| compound | space group | case | method | remark | result |
|---|---|---|---|---|---|
| AlN (aluminum nitride) | - | defect pair of an Y-for-Al substitution and a Hf-for-Al substitution (Y_Al–Hf_Al), charge 0, spin 1/2, about C1 symmetry, nucleus: N with 3 Al at 1.87 to 1.89 Å and 1 Hf at 2.10 Å, 2.1 Å from the atom with the most spin | PBEsol on HSE06 geometries | - | isotropic ¹⁴N hyperfine coupling a 12.4 MHz; axial ¹⁴N hyperfine coupling b (A∥ = a + 2b) 1.58 MHz; quadrupole coupling eQVzz/h of ¹⁴N -0.82 MHz; net spin on the atom (in its Voronoi cell) 0.037 electrons |
| Si2N2O | Cmc21 | Ni on Si's site, charge 0, spin 2, about C1 symmetry, nucleus: N with 2 Si at 1.70 Å and 1 Ni at 1.84 Å, 1.84 Å from the atom with the most spin | DD-PBE0 on HSE06 geometries | - | isotropic ¹⁴N hyperfine coupling a 10.9 MHz; axial ¹⁴N hyperfine coupling b (A∥ = a + 2b) -1.96 MHz; quadrupole coupling eQVzz/h of ¹⁴N -0.99 MHz; net spin on the atom (in its Voronoi cell) 0.292 electrons |
| hexagonal BN | - | defect pair of a N antisite on the B site and a N antisite on the B site (N_B–N_B), at the measured lattice, charge -1, spin 1/2, about C1 symmetry, nucleus: N with 1 N at 1.40 Å and 1 B at 1.41 Å, 2.21 Å from the atom with the most spin | DD-PBE0 on HSE06 geometries | a lower, rearranged state exists | isotropic ¹⁴N hyperfine coupling a 49.0 MHz; axial ¹⁴N hyperfine coupling b (A∥ = a + 2b) 12.2 MHz; quadrupole coupling eQVzz/h of ¹⁴N 5.18 MHz; net spin on the atom (in its Voronoi cell) 0.215 electrons |
| C | Fd-3m | N on C's site next to S on C's site, charge +2, spin 1/2, about C3v symmetry, nucleus: N with 3 C at 1.49 Å and 1 S at 1.98 Å, part of the defect and with the most spin | PBEsol on HSE06 geometries | - | isotropic ¹⁴N hyperfine coupling a 80.9 MHz; axial ¹⁴N hyperfine coupling b (A∥ = a + 2b) 25.4 MHz; quadrupole coupling eQVzz/h of ¹⁴N -2.45 MHz; net spin on the atom (in its Voronoi cell) 0.407 electrons |
| GaN (gallium nitride) | - | defect pair of interstitial Ga and a Cd-for-Ga substitution (Ga_i–Cd_Ga), charge +1, spin 1/2, about Cs symmetry, nucleus: N with 4 Ga at 1.94 to 1.95 Å, 4.88 Å from the atom with the most spin | r2SCAN on HSE06 geometries | this charge is never the stable one; in a test radical the isotropic part was over 25% off the all-electron value | isotropic ¹⁴N hyperfine coupling a 4.37 MHz; axial ¹⁴N hyperfine coupling b (A∥ = a + 2b) 0.36 MHz |
| β-Si3N4 | P63/m | Nb on Si's site, charge 0, spin 1/2, about Cs symmetry, nucleus: N with 2 Si at 1.71 Å and 1 Nb at 2.02 Å, 2.02 Å from the atom with the most spin | PBEsol on HSE06 geometries | - | isotropic ¹⁴N hyperfine coupling a -1.94 MHz; axial ¹⁴N hyperfine coupling b (A∥ = a + 2b) 2.54 MHz; quadrupole coupling eQVzz/h of ¹⁴N -1.42 MHz; net spin on the atom (in its Voronoi cell) 0.060 electrons |
| cassiterite (O2Sn) | - | defect pair of a N-for-O substitution and a N-for-O substitution (N_O–N_O), charge +2, spin 1, about C1 symmetry, nucleus: N with 1 N at 1.28 Å and 2 Sn at 2.12 to 2.34 Å, part of the defect and with the most spin | HSE06 | - | isotropic ¹⁴N hyperfine coupling a 17.3 MHz; axial ¹⁴N hyperfine coupling b (A∥ = a + 2b) -12.0 MHz; net spin on the atom (in its Voronoi cell) 0.883 electrons; net s spin on the atom (in its PAW sphere) 0.022 electrons; net p spin on the atom (in its PAW sphere) 0.577 electrons |
| α-Al2O3 | No. 167 | defect pair of a N-for-O substitution and a Ga-for-Al substitution (N_O–Ga_Al), charge 0, spin 1/2, about C1 symmetry, nucleus: N with 1 Ga at 1.89 Å and 3 Al at 1.89 to 2.03 Å, part of the defect and with the most spin | r2SCAN on HSE06 geometries | in a test radical the isotropic part was over 25% off the all-electron value | isotropic ¹⁴N hyperfine coupling a 45.5 MHz; axial ¹⁴N hyperfine coupling b (A∥ = a + 2b) 38.2 MHz |